Simulation summary

When Ca replacing Ir (CaIr) in NbIr (P4/mmm) (1 in every 16 substituted) is calculated with HSE06, the electronic DOS in a window of about ±0.4 eV centered on the Fermi energy is 0.568 states/eV per atom.
When BaAg2BiAs (P4/nmm) is calculated with MACE-MPA-0 (machine-learned potential) (remark: without LO-TO splitting), the highest optical phonon frequency at Γ is 185 1/cm.